Computed values

Zr3Ir2Zn3 in No. 189
functional: r2SCAN
quadrupole coupling size (Zn): 11.7 MHz
highest NQR line (Zn): 3.11 MHz

AgAlGe2O6 in C2/c
functional: r2SCAN
computed least direct gap: 2.20 eV

La2Au4Ga3Si in No. 115
functional: r2SCAN
volume: 20.6 Å³ per atom

Cs5AtCl4 in No. 87
functional: r²SCAN+rVV10
energy of formation: -2.13 eV per atom

Co5Ni3 in Cmmm
functional: r2SCAN
shear modulus: 74.8 GPa
Young's modulus: 201 GPa
Poisson ratio: 0.35
density: 9.18 g/cm³
hydrostatic bulk modulus: 219 GPa
universal anisotropy index: 10

Rh2SbAs in No. 26
functional: r2SCAN
volume: 17.3 Å³ per atom

Y6NiTe2 in No. 189
functional: r²SCAN+rVV10
states at the Fermi level per eV per atom of its element (Y 4d): 0.83
states at the Fermi level per eV per atom of its element (Ni 3d): 0.32
states at the Fermi level per eV per atom of its element (Te 5s): 0.005
states at the Fermi level per eV per atom of its element (Te 5p): 0.046

TiNbAuAl in No. 47
functional: r2SCAN
states at the Fermi level per eV per atom of its element (Ti 3d): 0.92
states at the Fermi level per eV per atom of its element (Nb 4d): 1.07
states at the Fermi level per eV per atom of its element (Au 5d): 0.17
states at the Fermi level per eV per atom of its element (Al 3p): 0.32

Rb3YbF6 in No. 14
functional: r2SCAN
sizes of spin moments (with spin-orbit coupling, Yb): 0.89 μB
net spin moment (with spin-orbit coupling): 0.92 μB per formula unit

Ba2Pd3P3 in No. 71
functional: r2SCAN
elastic constant (C44): 39.6 GPa
elastic constant (C55): 45.9 GPa
elastic constant (C66): 45.0 GPa

KCe2Br7 in Cmmm
functional: r²SCAN+U
energy of formation: -2.14 eV per atom

CaZn4Ga3 in No. 123
functional: r2SCAN
plasma frequency: 5.96 eV
rms Fermi velocity: 9.27 ×10⁵ m/s
resistivity times mean free path: 13.4 ×10⁻¹⁶ Ω m²
lowest plasma frequency: 5.07 eV
highest plasma frequency: 6.36 eV
resistivity times mean free path along best axis: 11.9 ×10⁻¹⁶ Ω m²

Sc2RuAl in No. 123, 99Ru nuclear gamma resonance (NGR) spectrum
functional: r2SCAN
isomer shift against Ru metal (Ru): -0.08 mm/s
quadrupole coupling (Ru): -0.09 mm/s
field gradient Vzz (Ru): -1.13 ×10²¹ V/m²
field gradient's asymmetry (Ru): 0.00

Pt3In2 in No. 194
functional: r2SCAN
bulk modulus: 145 GPa

MgNi4O5(O2)2 in No. 13
functional: r²SCAN+U
mean Bader charge (Mg): 1.78 e
mean Bader charge (Ni): 1.37 e
mean Bader charge (O): -0.81 e

NpIr2Si2 in No. 129
functional: r2SCAN
computed band gap: 0.00 eV